Simulation summary

Nb2WRuC4 [P3m1, trigonal]
functional: r²SCAN
cell volume per atom: 11 Å^3/atom

BaRh2Sn [R-3m, rhombohedral]
functional: HSE12s
computed E_g: 0.0 eV

A15 Ti3Ir
functional: BEEF-vdW
ΔE_f: -0.6 eV atom⁻¹

Al3InP2Sb2 [Cm]
functional: HSE
ΔE_f: -0.4 eV atom⁻¹